DFT results

Crystal, Symmetry, Theory, Result
anti-Ruddlesden–Popper Ca4As2O, -, r2SCAN meta-GGA, volume per atom 23 A^3/atom
Y2Ti2Ge2C, I4/mmm, r2SCAN meta-GGA, μ_0M_s 0.17 T; spin polarization ratio at the Fermi level 61 %